DFT results

NbTe$_4$ (space group P4/mcc, tetragonal), (110) surface, 18.4 Å thick film by GGA-PBE (remark: doubtful: it includes the strain energy of another functional's geometry) => specific surface energy 0.24 J m-2
AlTiAs (space group Fdd2, orthorhombic) by GGA-PBE => density of states N(E) averaged over approximately E$_F$ ± 0.2 eV 0.357 states/eV per atom
HfIn$_2$MgO$_6$ (space group P-3m1, trigonal), (11-20) surface, 5.2 Å thick film by GGA-PBEsol => specific surface energy 1.03 J m-2
Pb$_2$Sb$_3$AsO$_{12}$ (space group P312, trigonal) by HSE (remark: doubtful: it includes the strain energy of another functional's geometry) => PbAs$_2$O$_6$–PbSb$_2$O$_6$ mixing energy (P-31m endmembers as reference) 16.75 meV atom⁻¹
SnTaS$_2$ (space group P6$_3$/mmc, hexagonal), neutral point defect $\mathrm{V_{Ta}}$, 32-atom host supercell by GGA-PBEsol => density of states N(E) averaged over approximately E$_F$ ± 0.4 eV 0.408 states/eV per atom
ZnHgCl$_4$, two-dimensional crystal by HSE03 => calculated E$_{gap}$ 3.53 eV
BiSnSbSe$_4$ (space group R3m, rhombohedral), two-dimensional crystal, 2L by vdW-DF-cx (remark: doubtful) => E$_{vac}$ − E$_{VBM}$ 5.52 eV
SnCuAg (space group I4/mmm, tetragonal), (001) surface, 19.2 Å thick film by SevenNet-0 (machine-learned potential) => specific surface energy 0.32 J m-2
Co4Pt2Ni (space group C2/m), (100) surface, 4.2 Å film by GGA-PBEsol => specific surface energy 2.43 J m-2
NbTa$_2$Ge$_4$Si$_2$ (space group C222, orthorhombic), (001) surface, 20.0 Å thick film by GGA-PBEsol => density of states N(E) averaged over approximately E$_F$ ± 0.2 eV 0.582 states/eV per atom
In3AlO6 (space group R3) by GGA-PBE (remark: doubtful) => orientationally averaged effective hole mass (harmonic average) 1.676 m_e
NbTaLi$_2$O$_6$ (space group R-3, rhombohedral), (11-20) surface, 7.7 Å thick film by HSE06@PBE => calculated E$_g$ (direct) 4.716 eV
SnGe (space group R-3m, rhombohedral) by BLYP => density of states N(E) averaged over approximately E$_F$ ± 0.2 eV 0.161 states/eV per atom, mean magnitude of the group velocity on the Fermi surface 5.158 10⁵ m/s
Ru$_3$LaC$_2$ (space group P6/mmm, hexagonal) by GGA-PBE => calculated E$_{gap}$ 0.00 eV
AuCoSb$_4$ (space group P2/m, monoclinic), (110) surface, 6.3 Å thick film by GGA-PBEsol => mean nearest-neighbor separation 2.485 Å, film thickness measured between the outermost atomic centers 4.277 Å, minimum atomic pair distance r$_{min}$ 2.432 Å
HgZn$_3$Cd$_6$Se$_2$Te$_8$ (space group C2, monoclinic) by SevenNet-0 (machine-learned potential) => B$_0$ 36 GPa
NiCdO$_2$ (space group P3m1, trigonal), (11-20) surface, 4.9 Å thick film by LDA => specific surface energy 0.76 J m-2
MoTiN (space group I-4m2, tetragonal), (100) surface, 4.2 Å thick film by optB88-vdW => density of states N(E) averaged over approximately E$_F$ ± 0.2 eV 0.771 states/eV per atom
ZnPdZr$_2$, (110) surface slab, ~10 Å thick, outermost Pd replaced by Pt by GGA-PBEsol => mean nearest-neighbor separation 2.789 Å, z$_{max}$ − z$_{min}$ of the atomic positions 7.624 Å, separation between a replacement atom and the closest atom in the rest of the thin film 2.708 Å
Mo$_2$HfWS$_5$Se$_3$ (space group Pm, monoclinic) by PBE+D3(BJ) => calculated E$_{gap}$ 0.00 eV
ScCuSTe (space group Pmm2) by GGA-PBEsol => calculated HOMO-LUMO energy gap ΔE$_{HL}$ 0.000 eV
BaZrO3 (space group I4/mcm), neutral Ba vacancy, 30-atom cell by GGA-PBE => largest single-site spin moment (m$_{max}$) 0.119 μ_B
Ru$_2$LaSi$_2$ (space group I4/mmm, tetragonal), (101) surface, 3.9 Å thick film by GGA-PBE => calculated E$_{gap}$ 0.00 eV [measured: bulk Ru2LaSi2 (ThCr2Si2 type, I4/mmm): band gap 0 eV (a metal, no gap)]
Cd4S3Te (space group R-3m), (11-20) surface, 9.7 Å film by r²SCAN => mean nearest-neighbor separation 2.666 Å, film thickness measured between the outermost atomic centers 8.914 Å, minimum atomic pair distance r$_{min}$ 2.586 Å
TiHf$_3$Se$_8$, point defect $\mathrm{Br_{Se}}$ (site 1 of 4) in a sheet, 1 in every 24 substituted by GGA-PBEsol => lattice parameter along the a axis 3.659 Å, b 12.67 Å, z$_{max}$ − z$_{min}$ of the atomic positions 3.239 Å, average of the 3 shortest interatomic distances from the doping site 2.765 Å, areal strain based on area per atom 0.193 %
Ga$_4$PN$_3$ (space group P3m1, trigonal) by GGA-PBE => density of states N(E) averaged over approximately E$_F$ ± 0.4 eV 0.059 states/eV per atom
Fe$_8$W$_2$MoTi (space group P3m1, trigonal) by LDA => density of states N(E) averaged over approximately E$_F$ ± 0.4 eV 1.376 states/eV per atom, TiMo$_3$Fe$_8$–TiW$_3$Fe$_8$ mixing energy (P3m1 endmembers as reference) -1.200 meV atom⁻¹
HfNbC2 (space group Pmmn) by GGA-PBE => V/N 11.9 Å3/atom
MgZnSe2 (space group P3m1), neutral Mg vacancy, 36-atom cell by GGA-PBEsol (remark: doubtful: the moment doesn't fit the electron count, so bands are partly filled on this k-mesh) => total magnetic moment per cell 1.035 μ_B, largest single-site spin moment (m$_{max}$) 0.143 μ_B
SnSiO$_4$ (space group Cmmm, orthorhombic), (010) surface, 9.8 Å thick film by PBE0@PBE => calculated E$_{gap}$ 3.62 eV
AlScO$_3$ perovskite (space group Pnma, orthorhombic), (001) surface, 9.9 Å thick film by r²SCAN => E$_{vac}$ − E$_{VBM}$ 6.63 eV
SrZn2N2 (space group P-3m1), (11-20) surface, 3.6 Å film by PBE+D3 => E$_{vac}$ − E$_{VBM}$ 3.09 eV